Q: What does HSE06//r²SCAN+rVV10 give for the reaction O(surface) + 2 HF(g) → 2 F(surface) + H2O(g) on α-cristobalite SiO2(101) precovered with 4.9 F/nm², with 3.7 O/nm² each then replaced by 2 F (A = 1.63 nm² per surface cell) (remark: not checked against measurements)?
A: The mean reaction energy (from zero up to this coverage) is -0.67 eV and the mean reaction energy (from 2.5 per nm² up to this coverage) is -0.53 eV.

Q: What does r²SCAN+rVV10 give for the reaction 1/2 Br2(g) → Br(surface) on Br-covered Al(110) at a coverage of 4.4 Br atoms/nm², starting from the clean surface (A = 0.90 nm² per surface cell) (remark: this method missed its lab check)?
A: The mean reaction energy (from zero up to this coverage) is -2.18 eV and the mean reaction energy (from 2.2 per nm² up to this coverage) is -2.17 eV.

Task: estimate the rev-vdW-DF2//r²SCAN+rVV10 result for the reaction HCl(g) → HCl(surface, split or whole) on Si(111), with one H on each top Si atom, after adsorbing 3.5 HCl per nm² (1.15 nm² cell) (remark: r2SCAN+rVV10 missed its lab check on metals; a rebuilt layer, which a real surface needn't reach).
Answer: mean reaction energy (from zero up to this coverage) -0.65 eV and mean reaction energy (from 2.6 per nm² up to this coverage) -0.95 eV

Q: What does rev-vdW-DF2//r²SCAN+rVV10 give for the reaction O(surface) + F2(g) → 2 F(surface) + 1/2 O2(g) on initially clean amorphous HfO2 with 7.5 O atoms per nm² each replaced by 2 F (A = 1.20 nm² per surface cell) (remark: not checked against measurements; a rebuilt layer, which a real surface needn't reach; one patch of a glass that a learned potential made; the slab may be too thin)?
A: The mean reaction energy (from zero up to this coverage) is -4.69 eV.

Task: estimate the (RPA+rSE)@PBEsol//r²SCAN+rVV10 result for the reaction HCl(g) → HCl(surface, split or whole) on initially bare amorphous Al2O3 surface at an adsorbed HCl coverage of 2.7 nm⁻² (A = 1.11 nm² per surface cell) (remark: not checked against measurements; a rebuilt layer, which a real surface needn't reach; one patch of a glass that a learned potential made).
Answer: mean reaction energy (from zero up to this coverage) -1.86 eV